Simulation summary

Na-doped CdTe (F-43m, 2.3×10²⁰ cm⁻³, 1.56% of Cd sites substituted), neutral dopant repeated periodically, cell clamped at the dopant-free r2SCAN+rVV10 lattice, SO coupling ignored
functional: TASK on r²SCAN geometries
remark: not checked against measurements
shift of the valence band edge on doping (aligned at the host's cores): 0.030 eV
spectral weight kept by the valence band edge: 96 %
share of the valence band edge on Na: 0.0 %
shift of the conduction band edge on doping (aligned at the host's cores): 0.047 eV
spectral weight kept by the conduction band edge: 97 %
share of the conduction band edge on Na: 0.0 %

InAs (F-43m) with 6.25% of the As atoms replaced by Cl (1.1×10²¹ cm⁻³), periodic array of neutral dopants, at the undoped r2SCAN+rVV10 lattice, site symmetry mm2, no spin-orbit coupling
functional: DFT (r2SCAN)
remark: not checked against measurements; the host is distorted throughout the cell
shift of the valence band edge on doping (aligned at the host's cores): -0.135 eV
spectral weight kept by the valence band edge: 77 %
share of the valence band edge on Cl: 1.1 %

GaAs (F-43m) with Hf on 6.25% of the Ga sites (1.4×10²¹ cm⁻³), periodic array of neutral dopants, at the undoped r2SCAN lattice, no spin-orbit coupling
functional: LAK on r²SCAN geometries
remark: not checked against measurements
shift of the valence band edge on doping (aligned at the host's cores): -0.209 eV
spectral weight kept by the valence band edge: 90 %
share of the valence band edge on Hf: 5.5 %
spin splitting of the valence band edge (minority minus majority): 0.015 eV
shift of the conduction band edge on doping (aligned at the host's cores): 0.109 eV
spectral weight kept by the conduction band edge: 89 %

Ge-substituted In₂O₃ (Ia-3, 1.56% of In atoms replaced, dopant density 4.8×10²⁰ cm⁻³), neutral dopant in a periodic supercell, site coordinated by 6 O, undoped r2SCAN lattice parameters, site symmetry -3, without SOC
functional: TASK on r²SCAN geometries
remark: not checked against measurements; another form is close in energy, and other methods may prefer it
shift of the valence band edge on doping (aligned at the host's cores): -0.005 eV
spectral weight kept by the valence band edge: 95 %
share of the valence band edge on Ge: 0.0 %
shift of the conduction band edge on doping (aligned at the host's cores): -0.080 eV
spectral weight kept by the conduction band edge: 99 %
share of the conduction band edge on Ge: 1.4 %

substitutionally Nb-doped MgZnO₂ (Pmc21, 12.5% of Zn sites, 2.6×10²¹ cm⁻³), ordered alloy, periodic neutral dopants, undoped r2SCAN lattice, site symmetry m, no SOC
functional: DFT (r2SCAN)
remark: not checked against measurements; the host is distorted throughout the cell; another form is close in energy, and other methods may prefer it
shift of the valence band edge on doping (aligned at the host's cores): -0.204 eV
spectral weight kept by the valence band edge: 64 %
share of the valence band edge on Nb: 0.3 %
spin splitting of the valence band edge (minority minus majority): 0.006 eV

2H-WSe2 (P63/mmc) with Sb on 1% of the Se sites (3.2×10²⁰ cm⁻³), bulk layered crystal, periodic array of neutral dopants, at the undoped r2SCAN+rVV10 lattice, no spin-orbit coupling
functional: TASK on r²SCAN+rVV10 geometries
remark: not checked against measurements
shift of the valence band edge on doping (aligned at the host's cores): 0.040 eV
spectral weight kept by the valence band edge: 97 %
share of the valence band edge on Sb: 1.7 %
shift of the conduction band edge on doping (aligned at the host's cores): 0.008 eV
spectral weight kept by the conduction band edge: 99 %
share of the conduction band edge on Sb: 0.2 %

γ-InSe (R3m) doped with Cd on 2% of the In sites (3.4×10²⁰ cm⁻³), bulk van der Waals crystal, ordered neutral dopants on the site next to 3 Se and 1 In in the layer's upper half along z, lattice fixed at undoped-host r2SCAN+rVV10 values, 3m site, without spin-orbit coupling
functional: TASK on r²SCAN+rVV10 geometries
remark: not checked against measurements; another form is close in energy, and other methods may prefer it
shift of the valence band edge on doping (aligned at the host's cores): 0.055 eV
spectral weight kept by the valence band edge: 96 %
share of the valence band edge on Cd: 1.5 %
shift of the conduction band edge on doping (aligned at the host's cores): 0.040 eV
spectral weight kept by the conduction band edge: 99 %
share of the conduction band edge on Cd: 0.4 %

rhombohedral InGaZnO₄ (R3m) with Sn substituting for 25% of the Zn (3.1×10²¹ dopants per cm³), gallium and zinc occupying different crystal layers, neutral dopant superlattice, r2SCAN cell parameters of the undoped host, site symmetry m (C_s), SOC excluded
functional: LAK on r²SCAN geometries
remark: not checked against measurements; the host is distorted throughout the cell; another form is close in energy, and other methods may prefer it
shift of the valence band edge on doping (aligned at the host's cores): -0.329 eV
spectral weight kept by the valence band edge: 54 %
share of the valence band edge on Sn: 0.7 %

heavily Te-doped GaAlAs₂ (P-4m2) with 3.12% substitution on the As sublattice (6.8×10²⁰ cm⁻³), ordered alloy supercell, periodic charge-neutral doping, pristine r2SCAN lattice constants, SOC not included
functional: HSE06 on r²SCAN geometries
remark: not checked against measurements
shift of the valence band edge on doping (aligned at the host's cores): -0.051 eV
spectral weight kept by the valence band edge: 100 %
share of the valence band edge on Te: 2.8 %
shift of the conduction band edge on doping (aligned at the host's cores): -0.055 eV
spectral weight kept by the conduction band edge: 99 %
share of the conduction band edge on Te: 1.3 %

Zn₂SnO₄ (P₄₁₂₂) with Zr at 3.1×10²¹ cm⁻³ on 25% of Sn sites, periodically repeated neutral dopants, lattice constants fixed at the undoped r2SCAN values, no SOC
functional: LAK on r²SCAN geometries
remark: not checked against measurements
shift of the valence band edge on doping (aligned at the host's cores): -0.022 eV
spectral weight kept by the valence band edge: 98 %
share of the valence band edge on Zr: 0.2 %
shift of the conduction band edge on doping (aligned at the host's cores): 0.314 eV
spectral weight kept by the conduction band edge: 88 %
share of the conduction band edge on Zr: 1.3 %

Zn₂SnO₄ (P₄₁₂₂) with Ti at 1.5×10²¹ cm⁻³ on 12.5% of Sn sites, periodically repeated neutral dopants, lattice constants fixed at the undoped r2SCAN values, no SOC
functional: LAK on r²SCAN geometries
remark: not checked against measurements
shift of the valence band edge on doping (aligned at the host's cores): -0.004 eV
spectral weight kept by the valence band edge: 98 %
share of the valence band edge on Ti: 0.2 %
shift of the conduction band edge on doping (aligned at the host's cores): 0.157 eV
spectral weight kept by the conduction band edge: 95 %
share of the conduction band edge on Ti: 0.7 %

InAs (F-43m) with Sb on 3.12% of the As sites (5.6×10²⁰ cm⁻³), periodic array of neutral dopants, at the undoped r2SCAN+rVV10 lattice, no spin-orbit coupling
functional: LAK on r²SCAN geometries
remark: not checked against measurements
shift of the valence band edge on doping (aligned at the host's cores): 0.038 eV
spectral weight kept by the valence band edge: 98 %
share of the valence band edge on Sb: 6.1 %
shift of the conduction band edge on doping (aligned at the host's cores): 0.041 eV
spectral weight kept by the conduction band edge: 98 %
share of the conduction band edge on Sb: 1.2 %

GaSb (F-43m) with B on 3.12% of the Ga sites (5.5×10²⁰ cm⁻³), periodic array of neutral dopants, at the undoped r2SCAN+rVV10 lattice, no spin-orbit coupling
functional: LAK on r²SCAN geometries
remark: not checked against measurements
shift of the valence band edge on doping (aligned at the host's cores): -0.008 eV
spectral weight kept by the valence band edge: 98 %
share of the valence band edge on B: 0.5 %
shift of the conduction band edge on doping (aligned at the host's cores): -0.087 eV
spectral weight kept by the conduction band edge: 97 %
share of the conduction band edge on B: 3.7 %

AlP (F-43m) with Si on 6.25% of the Al sites (1.5×10²¹ cm⁻³), periodic array of neutral dopants, at the undoped r2SCAN lattice, no spin-orbit coupling
functional: DFT (r2SCAN)
remark: not checked against measurements
shift of the valence band edge on doping (aligned at the host's cores): -0.059 eV
spectral weight kept by the valence band edge: 98 %
share of the valence band edge on Si: 0.7 %
shift of the conduction band edge on doping (aligned at the host's cores): -0.094 eV
spectral weight kept by the conduction band edge: 98 %
share of the conduction band edge on Si: 6.4 %

2H polytype of WSe₂ (P63/mmc) with fluorine replacing 6.25% of the selenium (2.0×10²¹ dopant atoms per cm³), bulk layered crystal, periodic neutral dopants, undoped r2SCAN+rVV10 lattice, site symmetry m, no SOC
functional: LAK on r²SCAN+rVV10 geometries
remark: not checked against measurements; another form is close in energy, and other methods may prefer it
shift of the valence band edge on doping (aligned at the host's cores): -0.038 eV
spectral weight kept by the valence band edge: 95 %
share of the valence band edge on F: 0.6 %
spin splitting of the valence band edge (minority minus majority): 0.053 eV
shift of the conduction band edge on doping (aligned at the host's cores): 0.014 eV
spectral weight kept by the conduction band edge: 64 %

GaAlAs₂ (P-4m2) containing 1.4×10²¹ Be atoms/cm³ in place of 12.5% of the Al atoms, ordered alloy supercell, periodic charge-neutral doping, pristine r2SCAN lattice constants, SOC not included
functional: TASK on r²SCAN geometries
remark: not checked against measurements
shift of the valence band edge on doping (aligned at the host's cores): 0.150 eV
spectral weight kept by the valence band edge: 99 %
share of the valence band edge on Be: 1.2 %
shift of the conduction band edge on doping (aligned at the host's cores): 0.085 eV
spectral weight kept by the conduction band edge: 100 %
share of the conduction band edge on Be: 0.6 %

substitutionally Hf-doped MgZnO₂ (Pmc21, 6.25% of Zn sites, 1.3×10²¹ cm⁻³), ordered alloy supercell, periodic charge-neutral doping, pristine r2SCAN lattice constants, SOC not included
functional: TASK on r²SCAN geometries
remark: not checked against measurements
shift of the valence band edge on doping (aligned at the host's cores): -0.066 eV
spectral weight kept by the valence band edge: 82 %
share of the valence band edge on Hf: 0.1 %

substitutionally Ce-doped MgZnO₂ (Pmc21, 12.5% of Mg sites, 2.6×10²¹ cm⁻³), ordered alloy supercell, periodic charge-neutral doping, pristine r2SCAN lattice constants, SOC not included
functional: TASK on r²SCAN geometries
remark: not checked against measurements
shift of the valence band edge on doping (aligned at the host's cores): -0.102 eV
spectral weight kept by the valence band edge: 86 %
share of the valence band edge on Ce: 0.4 %
spin splitting of the valence band edge (minority minus majority): -0.002 eV
shift of the conduction band edge on doping (aligned at the host's cores): -0.154 eV
spectral weight kept by the conduction band edge: 87 %

Si-doped AlAs (F-43m, 6.8×10²⁰ cm⁻³, 3.12% of As sites substituted), periodically repeated neutral dopants, lattice constants fixed at the undoped r2SCAN values, no SOC
functional: LAK on r²SCAN geometries
remark: not checked against measurements
shift of the valence band edge on doping (aligned at the host's cores): 0.165 eV
spectral weight kept by the valence band edge: 85 %
share of the valence band edge on Si: 9.8 %
shift of the conduction band edge on doping (aligned at the host's cores): 0.039 eV
spectral weight kept by the conduction band edge: 99 %
share of the conduction band edge on Si: 0.9 %

substitutionally Zr-doped MgZnO₂ (Pmc21, 12.5% of Mg sites, 2.6×10²¹ cm⁻³), ordered alloy, periodic neutral dopants, undoped r2SCAN lattice, site symmetry m, no SOC
functional: DFT (r2SCAN)
remark: not checked against measurements; the host is distorted throughout the cell; another form is close in energy, and other methods may prefer it
shift of the valence band edge on doping (aligned at the host's cores): -0.198 eV
spectral weight kept by the valence band edge: 75 %
share of the valence band edge on Zr: 0.3 %

SiC (polytype 4H, P63mc) with 7.6×10²⁰ cm⁻³ of O impurities at 1.56% occupancy of the Si sublattice, dopants neutral and periodically repeated, site with 4 C nearest neighbours (hexagonal), cell held at the undoped r2SCAN lattice, Wyckoff site symmetry m, SOC off
functional: LAK on r²SCAN geometries
remark: not checked against measurements; another form is close in energy, and other methods may prefer it
shift of the valence band edge on doping (aligned at the host's cores): 0.052 eV
spectral weight kept by the valence band edge: 73 %
share of the valence band edge on O: 5.8 %
spin splitting of the valence band edge (minority minus majority): 0.014 eV
shift of the conduction band edge on doping (aligned at the host's cores): 0.040 eV
spectral weight kept by the conduction band edge: 80 %

cubic SrTiO₃ (Pm-3m) doped with Sn on 6.25% of the Ti sites (1.0×10²¹ cm⁻³), periodically repeated neutral dopants, lattice constants fixed at the undoped r2SCAN values, no SOC
functional: HSE06 on r²SCAN geometries
remark: not checked against measurements; forms that distort the whole host were lower
shift of the valence band edge on doping (aligned at the host's cores): -0.028 eV
spectral weight kept by the valence band edge: 100 %
share of the valence band edge on Sn: 0.0 %
shift of the conduction band edge on doping (aligned at the host's cores): 0.065 eV
spectral weight kept by the conduction band edge: 76 %
share of the conduction band edge on Sn: 0.1 %

cubic SrTiO3 (Pm-3m) with La on 6.25% of the Sr sites (1.0×10²¹ cm⁻³), periodic array of neutral dopants, at the undoped r2SCAN lattice, no spin-orbit coupling
functional: LAK on r²SCAN geometries
remark: not checked against measurements; forms that distort the whole host were lower
shift of the valence band edge on doping (aligned at the host's cores): -0.059 eV
spectral weight kept by the valence band edge: 99 %
share of the valence band edge on La: 0.2 %
shift of the conduction band edge on doping (aligned at the host's cores): 0.058 eV
spectral weight kept by the conduction band edge: 100 %
share of the conduction band edge on La: 0.2 %

Se_P-doped InAlP₂ (P-4m2) at 6.25% site fraction, 1.4×10²¹ Se/cm³, ordered alloy supercell, periodic charge-neutral doping, pristine r2SCAN lattice constants, SOC not included
functional: HSE06 on r²SCAN geometries
remark: not checked against measurements
shift of the valence band edge on doping (aligned at the host's cores): -0.104 eV
spectral weight kept by the valence band edge: 97 %
share of the valence band edge on Se: 2.9 %
shift of the conduction band edge on doping (aligned at the host's cores): -0.130 eV
spectral weight kept by the conduction band edge: 93 %
share of the conduction band edge on Se: 3.5 %